DFT results

According to ωB97X-D3(BJ), the gas-phase ligand exchange Pt(MeCp)(CH3)3 + SiH3N(CH3)2 → Pt(N(CH3)2)(MeCp)(CH3)2 + SiH3CH3 has a Pt-N distance (new bond in the first product) of 2.03 Å, a Pt-N Mayer bond order (new bond in the first product) of 0.78, a Hirshfeld charge on the Pt in the first product of 0.53 e, a Si-C distance (new bond in the second product) of 1.87 Å, a Si-C Mayer bond order (new bond in the second product) of 1.10 and a Hirshfeld charge on the Si in the second product of 0.31 e.

According to ωB97X-D3(BJ), the gas-phase protolysis PtCl2(CO)2 + (CH3)3CNH2 → Pt((CH3)3CNH)Cl(CO)2 + HCl has a Pt-N distance (new bond in the first product) of 2.00 Å, a Pt-N Mayer bond order (new bond in the first product) of 0.81, a Hirshfeld charge on the Pt in the first product of 0.35 e, a H-Cl distance (new bond in the second product) of 1.28 Å and a H-Cl Mayer bond order (new bond in the second product) of 0.99.